bixbyite-structure Y$_2$O$_3$(111) surface hydroxylated with 3.1 bridge-bonded OH per nm², reaction O-H* + Si2Cl6 → O-Si(SiCl3)Cl2* + HCl (first ligand exchange; SiCl3 = trichlorosilyl), 1.94 nm² slab cell; ωB97M-V//r2SCAN+rVV10 (remark: not checked against measurements); adsorption energy before reaction (negative if bound) -2.78 eV; reaction energy (from the separated reactants to the separated products, at the best site found) -1.36 eV
x = 1.75 composition of a-SiOₓ modeled by Si$_{40}$O$_{70}$, one N2 molecule, static, min.-energy site, 1 cell, d(center–nearest atom) = 3.4 Å in pristine glass, min. contact d(N···O) = 3.31 Å; r2SCAN+rVV10 (remark: the glass is a bond-switching model); Bader charge of the molecule 0.00 e; bond length in the molecule 1.112 Å; largest displacement of an atom of the glass 0.03 Å; strain energy of the glass 0.00 eV
AlN(10$\bar{1}$0) with full OH coverage of the surface Al sites and full H coverage of the surface N sites (one per site), reaction O-H* + SiH3(NiPr2) → O-SiH3* + HNiPr2 (first ligand exchange), 0.93 nm² slab cell; HSE06-D3(BJ)//r2SCAN+rVV10 (remark: r2SCAN+rVV10 missed its lab check on barriers; the saddle may be that of another motion); activation barrier (from the adsorbed state) 0.60 eV; transition-state energy (relative to the separated reactants) -0.10 eV; reverse barrier (from the adsorbed products) 1.40 eV; overall barrier (largest rise from any state to a later one, desorption included) 0.66 eV
α-cristobalite SiO2(101) with 4.9 F per nm², ligand transfer F* + AlF(CH3)2 → CH3* + AlF2(CH3), which hands CH3 to a top Si atom (originally bonded to 3 O and 1 F), 1.63 nm² cell; HSE06-D3(BJ)//r2SCAN+rVV10 (remark: r2SCAN+rVV10 missed its lab check on barriers; a higher saddle may lie on the way); activation barrier (from the adsorbed state) 0.86 eV; transition-state energy (relative to the separated reactants) 0.28 eV; reverse barrier (from an intermediate) 1.60 eV; overall barrier (largest rise from any state to a later one, desorption included) 0.86 eV